Simulation summary

crystal & symmetry & case & functional & remark & result \\
\hline
EtI adsorbed on Ru(0001), with a full layer of H in fcc hollows & - & non-dissociative adsorption, θ = 0.99 nm⁻² & rev-vdW-DF2 & not checked against measurements & adsorption energy (negative if bound) -0.40 eV \\
a-InGaZnO4 & - & Zn atom (bonded to 5 O; 1.99 Å from the defect) at an O vacancy (charge +2; the missing O was bonded to 1 In and 3 Zn; nearest metals Zn at 2.0 Å, Zn at 2.1 Å, In at 2.3 Å, Zn at 2.6 Å and In at 3.2 Å) & LAK on r²SCAN geometries & such values missed their lab check; a learned potential made the glass & quadrupole coupling C_Q of ⁶⁷Zn 21.6 MHz \\
diamond-cubic Ge & Fd-3m & Au on Ge's site, net spin 0 μB at charge +1 and 1 μB at charge 0 & r2SCAN & the spin is unsure; the carrier changes its orbital on the way; depends on the cell's size; from an extrapolated curve; such barriers missed their lab check, and real ones can be far lower & classical capture barrier from the configuration-coordinate curves (electron capture at charge +1) 1.11 eV; classical capture barrier from the configuration-coordinate curves (hole capture at charge 0) 0.01 eV \\
4H-silicon carbide & - & Sn_i diffusion, path: the lowest for long-range travel within one plane, charge +2 & r2SCAN & a rival form or path lies close; not checked against measurements & migration barrier at a hydrostatic volume change of -1.5% 3.690 eV; migration barrier at a hydrostatic volume change of +1.5% 3.592 eV; migration barrier at -2% biaxial strain in the (001) plane 3.974 eV; migration barrier at +2% biaxial strain in the (001) plane 3.229 eV; migration barrier at -1% strain under uniaxial stress along [100] in the most favourable orientation 3.619 eV; migration barrier at +1% strain under uniaxial stress along [100] in the most favourable orientation 3.502 eV \\
MoCp adsorbed on Mo/N-terminated β-Mo2N(001) & - & - & RPBE//rev-vdW-DF2 & the same calculation in rev-vdW-DF2 missed its lab check & formation energy (against Mo(s), CH4(g) and H2(g)) 6.38 eV \\
TaI2 adsorbed on the Si-terminated TaSi2(10-12) surface & - & - & rev-vdW-DF2 & the surface itself rearranges & shortest bond from adsorbate Ta to surface Si 2.49 Å; shortest bond from adsorbate Ta to surface Ta 2.84 Å; shortest bond from adsorbate I to surface Ta 2.97 Å; longest Ta-I bond length within the adsorbate 2.85 Å \\
amorphous SiO2 with 4.1×10¹⁴ OH/cm² & - & reaction O-H* + HfCp2Me2 → O-Hf(C5H5)2Me* + CH4 (HfCp2Me2 = bis(cyclopentadienyl)dimethylhafnium) at a full inhibitor layer of trimethoxy(propyl)silane (bound by Si(nPr)(OMe)3 + H* → SiC5H13O2* + CH4O; 2.8 per nm²), 1.45 nm² surface unit cell, gas-phase pressure of 10 Pa & transition-state theory on rev-vdW-DF2//r²SCAN+rVV10 & not checked against measurements; from a constrained structure, not a true saddle; one patch of a glass that a learned potential made; the slab has a lower form; with estimated vibrations & log10 of the rate constant of the reaction from the adsorbed state in s⁻¹ (250 °C) -35.0 \\
elementary step AlBr2I* + * → AlBr2* + I* on Al3Ti(110) with Al termination & - & - & RPBE//rev-vdW-DF2 & no saddle was found on the path & energy of the proposed path's top above the adsorbed reactant 0.04 eV; energy of the proposed path's top relative to the gas-phase reactant -1.26 eV \\
the reaction Zn(C2H5)(hfac)* → Zn(C2H5)* + hfac* on Ir(111) & - & hfac: hexafluoroacetylacetonate & harmonic transition-state theory on r²SCAN+rVV10//rev-vdW-DF2 & the same calculation in rev-vdW-DF2 missed its lab check on barriers & log10 of the forward rate constant in s⁻¹ (200 °C) 7.6; log10 of the forward rate constant in s⁻¹ (300 °C) 8.6; log10 of the forward rate constant in s⁻¹ (400 °C) 9.3; log10 of the backward rate constant in s⁻¹ (300 °C, per site at unit coverages) 11.1; log10 of the reaction probability per collision from the gas (300 °C) 0.0 \\
the gas-phase reaction Si(NMe2)2(OH)2 → Si(NMe2)2(OH) + OH & - & - & PBE0-D3(BJ) & not checked against measurements & bond dissociation enthalpy at 298 K 537.5 kJ/mol; reaction entropy at 298 K and 1 bar 165 J/(mol K) \\
aqueous cleavage of the Si-N bond of Si(NH2)3-N(SiH3)2 (a cluster model of silicon nitride) by NH2OH (by its O) & - & associative attack at 1 molar etchant, with 3 more water molecules included explicitly & r²SCAN-D4/SMD//B3LYP-D4 & this method missed its lab check & Gibbs energy of the reactant complex relative to the separated reactants (25 °C) 13.5 kJ/mol; Gibbs energy of the first transition state relative to the separated reactants (Si-O forms, 25 °C) 59.2 kJ/mol; Gibbs energy of the first intermediate relative to the separated reactants (adduct, 25 °C) -2.5 kJ/mol; Gibbs energy of the second transition state relative to the separated reactants (H transfer, 25 °C) 19.6 kJ/mol; Gibbs energy of the second intermediate relative to the separated reactants (adduct, 25 °C) 21.2 kJ/mol; Gibbs energy of the third transition state relative to the separated reactants (Si-O forms, 25 °C) 55.6 kJ/mol \\
beta-silicon nitride & - & Mg–Mg defect pair (MgSi–MgSi), charge -2, C1 symmetry, atom: the defect's Mg, with 4 N as neighbours & r2SCAN & the defect has a further local mode, which wasn't calculated; further local modes may be missing & single-atom (Einstein) wavenumber (stiffest axis, with all other atoms held) 528 cm-1; single-atom (Einstein) wavenumber (middle axis, with all other atoms held) 455 cm-1; single-atom (Einstein) wavenumber (softest axis, with all other atoms held) 359 cm-1 \\
C6* chain scission to CCCC* and C2* over Al-terminated RuAl(100) & - & chain-C6: a chain of bare carbon atoms & r²SCAN+rVV10//rev-vdW-DF2 & the same calculation in rev-vdW-DF2 missed its lab check & activation barrier from the adsorbed reactant 1.30 eV \\
ZnTe & F-43m & H on Te's site & DD-RSH-CAM & this method missed its lab check on levels & emission width at 300 K (hole capture at charge -2) 0.41 eV \\
a free-standing (011) film of 8 cation layers cut from monoclinic (P21/c) ZrO2 & - & with 1 HF taken up on each face per 38 Å² cell & r²SCAN+rVV10 & not checked against measurements & mean bond length in cation layer 1 (counted from the surface, mean of both faces) 2.092 Å; mean bond length in cation layer 2 (counted from the surface, mean of both faces) 2.141 Å; mean bond length in cation layer 3 (counted from the surface, mean of both faces) 2.140 Å; mean bond length in cation layer 4 (counted from the surface, mean of both faces) 2.141 Å \\
clean Mo(110) & - & Cl atom (bonded to H, and to Mo of the surface) of intact adsorbed HCl, θ = 0.89 nm⁻² & PBEsol ΔSCF on r²SCAN+rVV10 geometries & at best metastable, as a reacted form is lower & core-level Cl 2p3/2 binding energy (from the Fermi level, calibrated to one measured line) 200.66 eV \\